{"formula": "Ba2PbSc4O9", "sg": "R-3m", "xc": "MACE-MPA-0+D3(BJ) (machine-learned potential)", "formation energy [eV/atom]": -3.19}